1. MgHg2SSe2 (P3m1): DFT (PBEsol) density of states within about 0.2 eV of the Fermi energy 0.407 states/eV per atom